Computed values

HSE06 on r²SCAN geometries predicts that an In atom (bonded to 4 O; to 5 O without the defect; 2.46 Å from the defect) at an O vacancy (charge 0; the missing O was bonded to 3 In and 1 Zn; nearest metals In at 1.7 Å, Zn at 1.9 Å, In at 2.5 Å, In at 2.6 Å and In at 3.2 Å) in amorphous indium gallium zinc oxide with an atomic ratio of In:Ga:Zn = 2:1:3 (remark: such values missed their lab check, which had only other elements; a learned potential made the glass; includes a lasting rearrangement of the glass; the sign means little, as η is near 1) has a quadrupole coupling C_Q of ¹¹⁵In of 279 MHz.

r²SCAN predicts that an In atom (bonded to 5 O; 2.66 Å from the defect) at interstitial H (charge +1; as a hydroxyl; nearest metals Zn at 2.3 Å, In at 2.6 Å, In at 2.7 Å, In at 2.8 Å and In at 3.0 Å) in amorphous InZnO_x (In/Zn = 2/1) (remark: such values missed their lab check, which had only other elements; a learned potential made the glass; the sign means little, as η is near 1) has a quadrupole coupling C_Q of ¹¹⁵In of 209 MHz and a field-gradient asymmetry η of 0.99.

r²SCAN predicts that an In atom (bonded to 6 O at 2.15 to 2.30 Å) in amorphous In2O3 (defect-free, quenched sample 5) (remark: such values missed their lab check, which had only other elements; a learned potential made the glass) has a quadrupole coupling C_Q of ¹¹⁵In of -89 MHz and a field-gradient asymmetry η of 0.76.

r²SCAN gives an In atom (bonded to 6 O; 3.84 Å from the defect) at an O vacancy holding one H (charge +1; as H on metal; the missing O was bonded to 4 In; nearest metals In at 2.1 Å, In at 2.2 Å, In at 2.3 Å, In at 2.8 Å and In at 3.8 Å) in amorphous indium gallium zinc oxide with an atomic ratio of In:Ga:Zn = 4:1:1 (remark: such values missed their lab check, which had only other elements; a learned potential made the glass) a quadrupole coupling C_Q of ¹¹⁵In of 227 MHz and a field-gradient asymmetry η of 0.89.

r²SCAN gives an In atom (bonded to 5 O; 2.76 Å from the defect) at an O vacancy (charge +2; the missing O was bonded to 4 In; nearest metals In at 2.2 Å, In at 2.4 Å, In at 2.7 Å, In at 2.8 Å and In at 3.5 Å) in amorphous indium gallium zinc oxide with an atomic ratio of In:Ga:Zn = 10:1:1 (remark: such values missed their lab check, which had only other elements; a learned potential made the glass) a quadrupole coupling C_Q of ¹¹⁵In of 324 MHz and a field-gradient asymmetry η of 0.35.

HSE06 on r²SCAN geometries predicts that an In atom (bonded to 6 O; 3.50 Å from the defect) at interstitial H (charge -1; as H on metal; nearest metals Ga at 1.6 Å, In at 2.5 Å, Ga at 2.7 Å, Ga at 2.8 Å and In at 3.5 Å) in amorphous InGaO_x (In/Ga = 1/2) (remark: such values missed their lab check, which had only other elements; a learned potential made the glass; usually not the lowest form at this charge; includes a lasting rearrangement of the glass) has a quadrupole coupling C_Q of ¹¹⁵In of -138 MHz.

r²SCAN predicts that an In atom (bonded to 5 O at 2.05 to 2.29 Å) in amorphous InZnO_x (In/Zn = 5/1) (pristine structure from quench run 3) (remark: such values missed their lab check, which had only other elements; a learned potential made the glass) has a quadrupole coupling C_Q of ¹¹⁵In of -163 MHz and a field-gradient asymmetry η of 0.62.

r²SCAN predicts that an In atom (bonded to 6 O; 3.84 Å from the defect) at an O vacancy holding two H (charge 0; as two H on metals; the missing O was bonded to 1 In, 1 Ga and 1 Zn; nearest metals Ga at 1.8 Å, Zn at 1.9 Å, In at 2.2 Å, Ga at 3.2 Å and Ga at 3.5 Å) in amorphous In-Ga-Zn oxide (In:Ga:Zn = 3:2:1) (remark: such values missed their lab check, which had only other elements; a learned potential made the glass) has a quadrupole coupling C_Q of ¹¹⁵In of -197 MHz and a field-gradient asymmetry η of 0.71.